DFT results

- TiTaNbCo9 [P4mm], +2% biaxial strain in the (001) plane, other dimensions held: DFT (PBEsol) density of states within about 0.4 eV of the Fermi energy 1.245 states/eV per atom
- Pt₅Pd₃Si₈ [Pm]: LAK density of states within about 0.4 eV of the Fermi energy 0.233 states/eV per atom